DFT results

When rhombohedral BaO$_{6}$Se$_{2}$Sr (No. 148) is calculated with DFT (r2SCAN), the modulus of elasticity in shear is 19.2 GPa, the E is 51.0 GPa, the Poisson ratio (ν) is 0.33, the D$_{calc}$ is 4.42 g/cm^3, the bulk modulus −V(∂P/∂V) is 43.2 GPa and the A$_{U}$ is 1.4.
We ran DFT (r2SCAN) on trigonal In$_{2}$MgNi$_{2}$ (No. 164) and found that its formation energy from the elements is -0.21 eV per atom.
We ran hybrid DFT (HSE06) on triclinic Br$_{6}$INa$_{2}$Pd (No. 1) and found that its maximum absolute local magnetic moment on Pd (atomic-sphere integration) is 0.54 μB and its maximum absolute local magnetic moment on Br (atomic-sphere integration) is 0.13 μB.
We ran DFT (r2SCAN) on orthorhombic Au$_{3}$Er (No. 59) and found that its formation energy from the elements is -0.79 eV per atom.
We ran DFT (r2SCAN) on Na3MgHP2O8 (P-1) and found that its band-gap shift per unit pressure is 81.5 meV/GPa, its theoretical band-gap deformation potential dE_g/d ln V is -6.41 eV, its theoretical a$_{V}$ (lowest direct gap) is -6.41 eV and its bulk modulus −V(∂P/∂V) is 78.6 GPa.
When monoclinic SSc$_{6}$Se$_{3}$Si$_{2}$ (No. 12) is calculated with DFT (r2SCAN), the ε$_{2}$ at 3 eV excluding the intraband (Drude) term is 8.4 and the ε$_{2}$ at 5 eV excluding the intraband (Drude) term is 7.8.
We ran DFT (r2SCAN) on tetragonal AuHfZn$_{2}$ (No. 123) and found that its mean atoms-in-molecules (AIM) basin volume for Hf is 14.1 Å3, its mean atoms-in-molecules (AIM) basin volume for Au is 23.2 Å3 and its mean atoms-in-molecules (AIM) basin volume for Zn is 15.2 Å3.
When orthorhombic CuSScSe$_{2}$Sr (No. 63) is calculated with DFT (r2SCAN), the band-gap shift per unit pressure is -22.4 meV/GPa, the theoretical band-gap deformation potential dE_g/d ln V is 1.40 eV, the theoretical a$_{V}$ (lowest direct gap) is 0.15 eV and the bulk modulus −V(∂P/∂V) is 62.4 GPa.
We ran DFT (r2SCAN) on orthorhombic CuGa$_{4}$PdSc$_{2}$ (No. 38) and found that its worst-axis ρ$_{0λ}$ is 40.4 ×10⁻¹⁶ Ω m².
We ran DFT (r2SCAN) on AuSb2 (Pa-3) and found that its Au 5d partial density of states at the Fermi level per eV per Au atom is 0.16, its Sb 5s partial density of states at the Fermi level per eV per Sb atom is 0.066 and its Sb 5p partial density of states at the Fermi level per eV per Sb atom is 0.45.
When cubic AlCrV$_{6}$ (No. 200) is calculated with DFT (r2SCAN), the formation energy from the elements is -0.07 eV per atom.
We ran r2SCAN+rVV10 shifted to the HSE06 gap on monoclinic C$_{15}$H$_{12}$Br$_{2}$O (No. 9) and found that its n (E ∥ b, λ = 589 nm) is 1.75, its n at 589 nm along the indicatrix axis 7° from the crystallographic c axis is 1.89 and its refractive index at 589 nm nearly normal to the bc plane is 1.96.
When orthorhombic GaSiTa$_{3}$ (No. 65) is calculated with DFT (r2SCAN), the ⟨q$_{Bader}$⟩(Ta) is 0.74 e, the ⟨q$_{Bader}$⟩(Ga) is -0.96 e and the ⟨q$_{Bader}$⟩(Si) is -1.26 e.
When trigonal C$_{2}$Nb$_{3}$Sn$_{2}$V (No. 156) is calculated with DFT (r2SCAN), the theoretical bandgap is 0.00 eV.
When hexagonal NiSbY (No. 186) is calculated with DFT (r2SCAN), the ε$_{1}$ at 633 nm is 15 and the ε″(633 nm) is 32.
We ran r2SCAN+rVV10 on triclinic Be$_{2}$Cl$_{6}$HgIn$_{2}$ (No. 2) and found that its magnitude of C$_{Q}$(In) is 104 MHz and its frequency of the uppermost In NQR line is 15.8 MHz.